{"formula": "HfTa3", "sg": "P4/mmm", "xc": "LDA (VWN)", "remark": "doubtful: it includes the strain energy of another functional's geometry", "alloy formation energy referenced to the Im-3m phases of tantalum and hafnium [meV per atom]": 59.80}
{"formula": "Zn3Ga3Al", "sg": "R-3", "xc": "r²SCAN", "DOS near EF (about ±0.4 eV) [states/eV per atom]": 0.268}
{"formula": "Cl6In2ScTl", "sg": "R3", "case": "Mg on the Tl site, 1 in 4", "xc": "DD-r2SCANH", "remark": "doubtful", "calculated widest band gap in the vicinity of the Fermi level [eV]": 2.605}
{"formula": "LaCuAs", "sg": "Cmcm", "xc": "r²SCAN", "V/N [Å³/atom]": 21}
{"formula": "I4InNaRb2", "sg": "P2/m", "case": "Zn on the In site, 1 in 4", "xc": "DD-r2SCANH", "calculated highest occupied to lowest unoccupied eigenvalue gap [eV]": 2.417, "total magnetic moment per cell [Bohr magnetons]": 1, "maximum spin magnetic moment on a single atom [Bohr magnetons]": 0.591}
{"formula": "AcOBr", "sg": "P4/nmm", "case": "Se substituting for Br, 25% Se", "xc": "GGA-PBEsol", "total magnetic moment per cell [Bohr magnetons]": 1, "maximum spin magnetic moment on a single atom [Bohr magnetons]": 0.554}
{"formula": "HfS2Se2Ta", "sg": "C2/m", "xc": "r2SCAN+D3(BJ)", "DOS near EF (about ±0.2 eV) [states/eV per atom]": 0.366}
{"formula": "Al4Co2CuRu", "sg": "R-3m", "case": "neutral Co monovacancy, 32-atom cell, from the pure elements", "xc": "SevenNet-l3i5 (machine-learned potential)", "E_f [eV]": 0.6}
{"formula": "ScInAl2N4", "sg": "C2/m", "case": "(010) surface, 7.6 Å film", "xc": "LDA", "remark": "doubtful: it includes the strain energy of another functional's geometry", "γ_surf [J m⁻²]": 2.7}
{"formula": "AlAs3BGa", "sg": "Cm", "case": "neutral As monovacancy (site 2 of 3), 36-atom cell", "xc": "LDA", "remark": "doubtful: the moment doesn't fit the electron count, so bands are partly filled on this k-mesh", "total magnetic moment per cell [Bohr magnetons]": 0.548, "maximum spin magnetic moment on a single atom [Bohr magnetons]": 0.226}
{"formula": "Li2PdBr6", "sg": "P-31m", "xc": "r²SCAN", "remark": "doubtful", "conduction-band effective mass [m₀]": 2.45}
{"formula": "Cu4Zn3", "sg": "R-3", "case": "Al on the Zn site, 1 in 12", "xc": "BEEF-vdW", "remark": "doubtful: it includes the strain energy of another functional's geometry", "energy of substitution [eV]": -0.4}
{"formula": "Cs2LiSb", "sg": "Cmcm", "case": "(010) surface, 13.1 Å film", "xc": "SG4", "electron affinity (EA) [eV]": 2.2}
{"formula": "HfMoSi8W2", "sg": "Fmmm", "xc": "LDA", "DOS near EF (about ±0.4 eV) [states/eV per atom]": 0.292}
{"formula": "ZrTi5Fe4Cu2", "sg": "I4/mmm", "xc": "GGA-PBEsol", "DOS near EF (about ±0.4 eV) [states/eV per atom]": 0.856, "energy relative to the composition-weighted average of Zr3Fe2Cu and Ti3Fe2Cu in their P4/mmm forms [meV per atom]": 35.95}
{"formula": "HfNbZr3", "sg": "P-1", "xc": "r²SCAN", "formation energy per atom [eV atom⁻¹]": 0.1}